Simulation summary

When aluminum at the zinc position in CdZn4Te4Se (space group Imm2) is calculated with a hydrogen-like model (on r2SCAN+rVV10's band mass) (remark: a hydrogen-like estimate), the trap depth of the deepest defect level, relative to the nearest band edge is 0.02 eV and the depth of the Al donor level below the CBM is 0.02 eV.

When SrZnGe2 (space group Cmcm) is calculated with r2SCAN, the enthalpy of formation is -0.46 eV/atom.

We ran r2SCAN+rVV10 on Heusler Ni2HfGa and found that its enthalpy of formation is -0.57 eV/atom.

When Co2NiSi2 (space group Pmma) is calculated with r2SCAN (remark: the magnetic order is undecided), the magnetic moment is 0.10 μB per atom.

We ran r2SCAN+U+rVV10 on NiUO4 (space group Imma) and found that its compression modulus is 135 GPa.

When the neutral magnesium vacancy in Sc3Mg3Pt2 (space group P4/mmm) is calculated with r2SCAN, the M_tot(with vacancy) − M_tot(pristine) is 0.00 μ_B.

When Mn2Pd3 (space group I4/mmm) is calculated with r2SCAN, the atomic volume is 14.8 Å³ per atom.

When Ti2ZnN (space group Cmcm) is calculated with r2SCAN+rVV10, the enthalpy of formation is -1.22 eV/atom.